Simulation summary

* Cu substituting for Al at the metastable Σ5 (310)[001] symmetric tilt grain boundary in θ-CuAl2, antisite areal density 1/0.91 nm⁻²: RPBE (remark: not checked against measurements) Rice-Wang change in reversible work of separation per antisite atom (negative if embrittling), antisite atom at its energetically preferred site on either cleaved surface 0.21 eV
* Si-for-Mo substitution at the (103)[010] symmetric tilt grain boundary in MoSi2 with the C11b structure, antisite areal density 1/0.99 nm⁻²: r²SCAN (remark: not checked against measurements) Rice-Wang change in reversible work of separation per antisite atom (negative if embrittling), antisite atom at its energetically preferred site on either cleaved surface -3.40 eV, change in the work of separation per unit area, antisite atom at its most stable site on either fracture surface -0.55 J/m^2, free-surface segregation energy of an antisite atom from a substitutional site in bulk MoSi2 to its most stable site on either fracture surface (negative if bound) -4.68 eV
* Ni-site Al at the [1-10] symmetric tilt Σ3 (111) grain boundary in CsCl-type NiAl, antisite areal density 1/0.57 nm⁻²: RPBE (remark: not checked against measurements; a lower, rearranged form isn't counted) Rice-Wang change in reversible work of separation per antisite atom (negative if embrittling), antisite atom at its energetically preferred site on either cleaved surface -1.01 eV
* W-for-Si substitution at the (103)[010] symmetric tilt grain boundary in WSi2 with the C11b structure, antisite areal density 1/1.00 nm⁻²: RPBE (remark: not checked against measurements) Rice-Wang change in reversible work of separation per antisite atom (negative if embrittling), antisite atom at its energetically preferred site on either cleaved surface -0.61 eV
* W substituting for Si at the coincidence interface of tetragonal WSi2(110) with Si-terminated 3C-SiC(111), SiC strained -1.7% and -2.5% to fit a 4:9 surface-cell match at 0.2°, antisite density one per 0.71 nm²: r²SCAN (remark: this method missed its lab check; an idealized interface, with no sites tried inside the SiC) antisite-induced change in W_sep per atom, Rice–Wang thermodynamic model, antisite on the WSi2 fracture surface (negative if embrittling) 0.03 eV, change in the work of separation per unit area, antisite atom on the WSi2 fracture surface 0.01 J/m^2
* Si substituting for Mo at the coincidence interface of tetragonal MoSi2(110) with Ti(0001), one antisite per 0.71 nm² of interface, 4:9 surface-cell match, rotation angle 0.1°, Ti under 2.8% and 2.5% in-plane strain: r²SCAN (remark: this method missed its lab check; an idealized interface, with no sites tried inside the Ti; a lower, rearranged form isn't counted; the conductor would break within itself first) Rice–Wang change in ideal work of separation per antisite atom, antisite on the Ti fracture surface (negative if embrittling) 0.29 eV, change in the work of separation per area (antisite atom on the Ti fracture surface) 0.07 J/m²
* Si-site Ni at the (011) twin boundary in NiSi (MnP structure type), antisite areal density 1/0.66 nm⁻²: GGA-PBEsol (remark: not checked against measurements; a lower, rearranged form isn't counted) Rice-Wang change in reversible work of separation per antisite atom (negative if embrittling), antisite atom at its energetically preferred site on either cleaved surface 0.02 eV
* Mo replacing Si at the coincidence heterointerface of the tetragonal polymorph of MoSi2, (110) face, and the Ti-terminated (111) face of TiN, TiN strained 0.9% and 0.6% to fit a 4:9 surface-cell match at 0.1°, antisite density one per 0.71 nm²: GGA-PBEsol (remark: the same calculation in r2SCAN missed its lab check; an idealized interface, with no sites tried inside the TiN; the conductor would break within itself first) antisite-induced change in W_sep per atom, Rice–Wang thermodynamic model, antisite on the MoSi2 fracture surface (negative if embrittling) -0.69 eV
* Al substituting for Ru at the Σ3 (112)[1-10] symmetric tilt grain boundary in CsCl-type RuAl, one antisite atom per 0.87 nm²: RPBE (remark: not checked against measurements) Rice-Wang change in reversible work of separation per antisite atom (negative if embrittling), antisite atom at its energetically preferred site on either cleaved surface -1.28 eV
* silicon on Mo sites in the tetragonal MoSi2(110) / Ta-terminated WC-type TaN(0001) coincidence interface, TaN strained 2.8% and 2.5% to fit a 4:9 surface-cell match at 0.1°, antisite density one per 0.71 nm²: r²SCAN (remark: this method missed its lab check; an idealized interface, with no sites tried inside the TaN; the host has moments that may be an artifact; the conductor would break within itself first) antisite-induced change in W_sep per atom, Rice–Wang thermodynamic model, antisite on the TaN fracture surface (negative if embrittling) -1.16 eV, change in the work of separation per unit area, antisite atom on the TaN fracture surface -0.26 J/m^2
* cobalt substituting for silicon at the Σ5 (310)[001] symmetric tilt grain boundary in fluorite CoSi2, antisite areal density 1/0.89 nm⁻²: RPBE (remark: not checked against measurements; the host has moments that may be an artifact; the fracture surfaces are metastable) Rice-Wang change in reversible work of separation per antisite atom (negative if embrittling), antisite atom at its energetically preferred site on either cleaved surface -0.66 eV
* Al substituting for Cu at the metastable form of the coincidence interface of Al-terminated θ-CuAl2(001) with Ta-terminated WC-type TaN(0001), one antisite atom per 1.08 nm², matched at 3:15 surface cells, rotated by 15°, TaN strained by 0.1% and -3.7%: r²SCAN (remark: this method missed its lab check; an idealized interface, with no sites tried inside the TaN; the clean interface may be only metastable; the fracture surfaces are metastable; a lower, rearranged form on a fracture surface isn't counted; the host has moments that may be an artifact; the conductor would break within itself first) antisite-induced change in W_sep per atom, Rice–Wang thermodynamic model, antisite on the TaN fracture surface (negative if embrittling) -0.13 eV, change in the work of separation per unit area, antisite atom on the TaN fracture surface -0.02 J/m^2
* Ti substituting for Si at the coincidence interface of C54 TiSi2(001) with two sheets of graphene, one antisite atom per 0.59 nm², matched at 1:4 surface cells, rotated by 0.1°, graphene strained by -2.8% and -3.4%, with a the shortest axis and c the longest: RPBE+D4 (remark: the same calculation in r2SCAN missed its lab check; an idealized interface, with no sites tried inside the graphene) antisite-induced change in W_sep per atom, Rice–Wang thermodynamic model, antisite on the TiSi2 fracture surface (negative if embrittling) 0.11 eV
* Al occupying Sc sites at the coincidence-lattice interface of Al3Sc(111) against N-terminated TiN(111), TiN strained -3.4% and -3.4% to fit a 1:4 surface-cell match at 0°, antisite density one per 0.87 nm²: RPBE (remark: the same calculation in r2SCAN missed its lab check; an idealized interface, with no sites tried inside the TiN; the conductor would break within itself first) antisite-induced change in W_sep per atom, Rice–Wang thermodynamic model, antisite on the TiN fracture surface (negative if embrittling) -0.93 eV
* Si substituting for Ti at the coincidence interface of C54 TiSi2(001) with Ta-terminated WC-type TaN(0001), 1.38 nm² per antisite atom, 7:19 coincidence of surface unit cells, 4.2° in-plane rotation, strain in TaN of -1.2% and -1.8%, a-axis shortest and c-axis longest: RPBE (remark: the same calculation in r2SCAN missed its lab check; an idealized interface, with no sites tried inside the TaN; the conductor would break within itself first) antisite-induced change in W_sep per atom, Rice–Wang thermodynamic model, antisite on the TiSi2 fracture surface (negative if embrittling) -0.45 eV